First-principles data

ScVSi2 (100) [Pmn21], 7.2 Å thin film by WC => workfunction 3.70 eV
CoNiGeSi (100) [P21], 13.7 Å thin film by GGA-PBE => workfunction 4.58 eV
RuIr [P-6m2], (11-20) surface, 6.8 Å film by GGA-PBEsol => workfunction 4.71 eV
aluminium (Al), (001) facet, 10.0 Å thin film by optB88-vdW => workfunction 4.43 eV; vs lab value: work function = 4.41 eV (fcc, (001) face)
FeCo2 [P-3m1], (0001) surface, 12.3 Å film by GGA-PBEsol => workfunction 4.83 eV
TaMo2 (100) [Fmmm], 7.9 Å thin film by r2SCAN meta-GGA => workfunction 3.96 eV
ordered Mg0.25Cd0.75, film with its surfaces parallel to the (111) planes, roughly 10 angstroms thick by GGA-PBEsol => workfunction 4.05 eV
LaMnAs (100) [P4/nmm], 6.0 Å thin film by GGA-PBEsol => workfunction 2.71 eV
Fe2CoCu (110) [Pmmm], 8.3 Å thin film by GGA-PBEsol => workfunction 4.82 eV
C16 Zr2Ni [I4/mcm], (101) surface, 8.2 Å film by r2SCAN meta-GGA => workfunction 3.51 eV
Nb2S5 (010) [Pmmn], 15.1 Å thin film by r2SCAN meta-GGA => workfunction 5.50 eV
TaMoC2 (11-20) [P-6m2], 5.9 Å thin film by r2SCAN meta-GGA => workfunction 4.15 eV
Ta2V2TeSe7, two-dimensional crystal by RPBE (remark: doubtful) => workfunction 4.74 eV
CoCuSn2 (10-10) [P-3m1], 13.8 Å thin film by r2SCAN meta-GGA => workfunction 4.30 eV
CoFe (100) [Cmmm], 4.2 Å thin film by GGA-PBEsol => workfunction 4.08 eV
Ba2N [R-3m], (11-20) surface, 5.9 Å film by GGA-PBEsol => workfunction 2.15 eV
PdNiSi2 (100) [Pmn21], 3.4 Å thin film by r2SCAN meta-GGA => workfunction 4.73 eV
WMoGeSi3 (010) [Amm2], 4.6 Å thin film by r2SCAN meta-GGA => workfunction 4.32 eV
BiTaSe4 [P2/m], two-dimensional crystal, 1L nanosheet by PBE+D3(BJ) => workfunction 5.42 eV
CaCo2P2 [I4/mmm], (100) surface, 3.9 Å film by revPBE => workfunction 4.19 eV
ordered PbS0.5Te0.5 (11-20) [R-3m], 6.5 Å thin film by r2SCAN meta-GGA (remark: doubtful) => workfunction 4.38 eV
HfGeSe3S, sheet by DFT-LDA => workfunction 6.21 eV
lutetium monobismuthide (LuBi), film with its surfaces parallel to the (001) planes, approx. thickness 12 Å, P instead of the outermost Bi by GGA-PBEsol (remark: doubtful) => workfunction 3.69 eV
Ag, (111) film, about 7 Å thick, with Pt for the outermost Ag by GGA-PBE => workfunction 5.90 eV